First-principles data

Crystal	Symmetry	Functional	Elastic constant C11 [GPa]	Elastic constant C12 [GPa]	Elastic constant C13 [GPa]	Elastic constant C33 [GPa]	Elastic constant C44 [GPa]	Elastic constant C14 [GPa]
Ga2Co7Y3	R-3m	r2SCAN	183	89.0	76.8	224	49.8	13.6